DFT results

Ru2Ni3 in C2/m by LDA (VWN) → net magnetic moment 0.2 μB per atom
GdCo3B2 in P6/mmm by DFT-r2SCAN → net magnetic moment 1.3 μB per atom [measured: saturation moment per atom 1.15 μB]
CaMg2ZnBi2N6 in P1 by DFT-HSE06 (remark: doubtful: it includes the strain energy of another functional's geometry) → energy of mixing from CaMg3Bi2N6 and CaZn3Bi2N6 in the P1 structure 2.355 meV/atom
CsCl2 in I4/mmm, -0.5% uniaxial strain along [100] by DFT-PBEsol → calculated smallest direct gap 2.529 eV
Ca2MgB2O6 in C2/m by r2SCAN+D3(BJ)-ATM → calculated band gap 5.1 eV
ordered Mg1.75Zn0.25Sn in P-43m by HLE17 → density of states within about 0.4 eV of the Fermi level 0.133 states/eV per atom
Pt4AgTiCu4 in Pmmm, under 10 GPa by DFT-PBEsol → volume 13 Å³ per atom
SrCaMgAsBi in Cmc2_1 by DFT (LDA) → lowest optical phonon at the zone centre (negative if imaginary) 43.14 cm⁻¹
ordered Mg0.5Cd0.5Se in P-4m2 by PBEsol on HSE06 bands+SOC → hole mobility at 300 K (in the basal plane) 30.16 cm²/(V s), hole mobility at 300 K (along c) 23.27 cm²/(V s), hole mobility at 300 K (in the strained plane, on average) 30.16 cm²/(V s), hole mobility at 300 K (normal to the strained plane) 23.27 cm²/(V s)
D022 VNi3, (001)-plane biaxial strain: +1.5%, cell clamped out of plane by DFT-PBEsol (remark: without LO-TO splitting) → highest zone-center phonon frequency 259 cm⁻¹
ordered K2Si0.5Ge0.5P2 in I222, [001] axis strained uniaxially by -2% by DFT-r2SCAN (remark: without LO-TO splitting) → highest zone-center phonon frequency 450 cm⁻¹
Ca2MgN6C6O6 in R-3 by DFT-r2SCAN → static dielectric constant 10
ordered Rb0.5K1.5Po in P-4m2 by DFT-PBEsol → mean electron effective mass 0.25 electron masses
MgCu3 in I4/mmm by PET-OMat-S (machine-learned potential) → volume 13 Å³ per atom
calcium orthostannate in Pnma by DFT-HSE06 → calculated smallest direct gap 4.127 eV [measured: Ca2SnO4 (Pbam): band gap 5.05 eV]
Y2FeNi in P4/mmm by DFT-HSE06 → density of states within about 0.4 eV of the Fermi level 0.509 states/eV per atom, spin polarisation near the Fermi level 15.21 %, highest zone-centre vibration of the computed cell 188.0 cm⁻¹, largest spin moment on one atom 2.697 μB